First-principles data

Task: estimate the RPBE ΔSCF on r2SCAN+rVV10 geometries result for a Te atom (bonded to 2 Si) of gaseous bis(trimethylsilyl)tellurium (Te(SiMe3)2) (molecule in vacuo) (remark: its lab check passed, but lacked some of these elements).
Answer: core-level Te 3d5/2 binding-energy shift (relative to Te bonded to 2 C in gaseous TeEt2) -0.87 eV

Q: What does PBEsol ΔSCF on r2SCAN+rVV10 geometries give for a Te atom (bonded to 2 C) of gaseous bis(tert-butyl)tellurium (Te(tBu)2) (molecule in vacuo) (remark: its lab check passed, but lacked some of these elements)?
A: The core-level Te 3d5/2 binding-energy shift (relative to Te bonded to 2 C in gaseous TeEt2) is -0.56 eV.